First-principles data

Within r²SCAN ΔSCF on HSE06 geometries, an O atom (bonded to 2 In at 2.09 to 2.10 Å and 1 Hf at 2.16 Å; 4.0 Å from the defect's centre; 1.4 Å into the amorphous In2O3 from the interface) at an O vacancy with added 2 F (charge 0; 0.8 Å into the amorphous In2O3 from the interface) in a stack of amorphous HfO₂ film on amorphous In₂O₃ (remark: atoms' shifts narrowly missed their lab check; one small model of the interface) is found to have an O 1s binding energy shift with respect to the same atom without the defect of -0.47 eV.
Within r²SCAN ΔSCF on r²SCAN+rVV10 geometries, an O atom (bonded to Mo) of intact adsorbed MoO2Cl2 on bare monoclinic HfO2(-111) (coverage 0.76 per nm²) (remark: not checked against measurements) is found to have a ΔBE(O 1s) vs. O bonded to Mo in MoO₂Cl₂(g) of -2.22 eV, an initial-state term of ΔEB(O 1s) relative to O attached to Mo in MoO₂Cl₂ gas of -0.63 eV and a final-state relaxation contribution to the O 1s chemical shift from oxygen bonded to molybdenum in the free MoO₂Cl₂ molecule of -1.59 eV.
An O atom (of a hydroxyl; neighbours Zn at 2.00 Å (which has 3 O), In at 2.20 Å (5 O), In at 2.36 Å (6 O); H at 0.966 Å; 0.97 Å from the defect) at interstitial H (charge -1; as a hydroxyl; nearest metals Zn at 2.4 Å, In at 2.7 Å, In at 2.8 Å, Zn at 2.9 Å and In at 2.9 Å) in a-InGaZnO₄ (low density, 4.75 g/cc) was studied in LAK ΔSCF on r²SCAN geometries (remark: a learned potential made the glass; metals trap two of the electrons, and in HSE06 such forms are almost never as stable as charge +1; includes a lasting rearrangement of the glass; without the cell's charged background, about 0.2 eV higher per unit of positive charge), where its O 1s core-level shift (CLS) from the mean O binding energy in the pristine film equals 1.37 eV.
An O atom (in a molecule with no bond to the surface; bonded to H and S; donating an H bond to O) of intact adsorbed MeSO3H on (101)-oriented α-cristobalite SiO₂ with a single-silanol surface concentration of 4.9 × 10¹⁴ cm⁻² (at a coverage of 0.61/nm²) was studied in r²SCAN ΔSCF on r²SCAN+rVV10 geometries (remark: not checked against measurements), where its core-level O 1s binding-energy shift (relative to O bonded to H and S in gaseous MeSO3H) equals -1.12 eV, its initial-state part of the O 1s shift (relative to O bonded to H and S in gaseous MeSO3H) equals -0.24 eV and its final-state (screening) part of the O 1s shift (relative to O bonded to H and S in gaseous MeSO3H) equals -0.88 eV.
Within HSE06 ΔSCF on r²SCAN geometries, Bi on Ga's site in beta-Ga2O3 [C2/m] (charge 0, on the Ga site with 6 O at 1.94 to 2.07 Å, atom: O with 3 Ga at 1.86 to 1.99 Å, 3.1 Å from the defect) (remark: such values missed their lab check) is found to have an O 1s XPS chemical shift vs. the equivalent site in the defect-free crystal of 0.27 eV and an O 1s core-level binding energy shift relative to the average over O sites in the perfect crystal of 0.40 eV.
Within r²SCAN ΔSCF, an O atom (neighbours Ga at 1.82 Å (which has 4 O), Ga at 1.92 Å (5 O), Zn at 1.92 Å (4 O)) in amorphous In-Ga-Zn oxide (In:Ga:Zn = 2:1:2) (defect-free, quenched sample 1) (remark: not checked against measurements; a learned potential made the glass) is found to have an O 1s core-level shift (CLS) from the mean O binding energy in the pristine film of 0.48 eV.
Within PBEsol ΔSCF on r²SCAN+rVV10 geometries, an O atom (in ClMoO2; bonded to Mo; accepting an H bond from N) of the adsorbed product of the step N-H* + MoO2Cl2 → N-MoO2Cl* + HCl on GaN(101̄0) with coadsorbed NH₂ and H, one on each first-layer Ga and N atom, respectively (at a coverage of 1.01/nm²) (remark: not checked against measurements; the product may have lower forms) is found to have a ΔBE(O 1s) vs. O bonded to Mo in MoO₂Cl₂(g) of -4.11 eV.
Within PBEsol ΔSCF on HSE06 geometries, an O atom (bonded to 3 Al at 1.78 to 1.91 Å; 2.8 Å from the defect's centre; 4.1 Å into the amorphous Al2O3 from the interface) at an O vacancy (charge +2; 5.8 Å into the amorphous Al2O3 from the interface) in a stack of Al₂O₃ on the cation-terminated In₀.₅Ga₀.₅As(001) surface (remark: atoms' shifts narrowly missed their lab check; one small model of the interface; the alloy is an ordered stand-in; atoms move off their sites) is found to have a ΔBE(O 1s) vs. the interior mean of defect-free amorphous Al₂O₃ of -0.09 eV, an O 1s ΔBE (initial-state part, ref. mean BE inside a-Al₂O₃ without the defect) of 0.21 eV and a core-hole screening part of the oxygen 1s XPS peak shift from the mean position inside the defect-free amorphous Al₂O₃ layer of -0.30 eV.